The neutral tellurium vacancy (next to 2 Ti and 1 Zr) in a sheet of Zr2TiTe6 (zirconium titanium telluride) (27-atom host supercell) was studied in r2SCAN, where its density of states within about 0.4 eV of the Fermi level equals 0.465 states/eV per atom.
Within HISS+SOC, LiLuSTe(11-20) surface (space group P3m1) (film thickness 10.2 Å) (remark: doubtful: it includes the strain energy of another functional's geometry) is found to have a surface energy of 0.61 J/m2.
Na4NpO5 (sodium neptunium oxide) (space group I4/m) was studied in LDA+U, where its largest spin moment on one atom equals 0.988 μB.
Within r2SCAN, the (001) surface of IrBiO4 (space group P21/c) (7.3 Å film) is found to have a work function of 5.34 eV.
Zr4AsSe5 (space group C2/m) was studied in PBEsol, where its volume equals 22.8 Å³/atom.
Pb7S4Se3 (space group Cm) was studied in r2SCAN, where its calculated widest gap near the Fermi level equals 0.659 eV and its calculated gap between filled and empty levels equals 0.659 eV.
Within N12, In4NP3 (space group Pmm2) is found to have a calculated gap between filled and empty levels of 0.000 eV.
Iodine incorporated on the selenium sublattice in ordered LaTe0.5Se0.25S0.25 (space group P2/m) (site fraction 1/4) was studied in r2SCAN+D3(BJ) (remark: doubtful: the average over energy may be far from the value at the Fermi level itself, and can even change the other way), where its density of states within about 0.4 eV of the Fermi level equals 0.542 states/eV per atom.
Within LDA, antimony incorporated on the tellurium sublattice (site 1 of 4) in ordered Mg0.125Cd0.875Te (space group Fmm2) (site fraction 1/24) (remark: doubtful: it includes the strain energy of another functional's geometry) is found to have a substitution energy of 1.48 eV.
A neutral Ag vacancy (next to 8 Ag, 1 Mg and 3 Y) in MgYAg6 (space group C2/m) (32-atom cell) was studied in r2SCAN, where its density of states within about 0.4 eV of the Fermi level equals 0.386 states/eV per atom.
The neutral ruthenium vacancy (next to 5 Rh and 7 Ru) in intermetallic Ru4Rh3 (space group P63/m) (28-atom host supercell) was studied in r2SCAN, where its density of states within about 0.4 eV of the Fermi level equals 1.021 states/eV per atom.
Chlorine incorporated on the carbon sublattice in Zr4CN3 (space group P-1) (site fraction 1/4) was studied in GAM (remark: doubtful: it includes the strain energy of another functional's geometry), where its substitution energy equals 1.39 eV.
RbH2SeI (space group Pmma) was studied in r2SCAN, where its energy of formation equals -0.72 eV/atom.
Within LDA, the (010) surface of RuB (space group Immm) (12.3 Å film) is found to have a work function of 5.75 eV.
The (001) surface of Pt6Cu5As (space group Immm) (11.8 Å film) was studied in r2SCAN, where its mean distance to the nearest neighbour equals 2.569 Å, its distance between the film's outermost nuclei equals 10.36 Å and its shortest distance between two atoms equals 2.503 Å.
Within HSE12, antimony incorporated on the selenium sublattice (site 2 of 4) in ordered In0.25Ga0.75Se (space group Pmm2) (site fraction 1/16) (remark: doubtful) is found to have a calculated widest gap near the Fermi level of 1.169 eV, a net spin moment of the cell of 0.000 μB and a largest spin moment on one atom of 0.000 μB.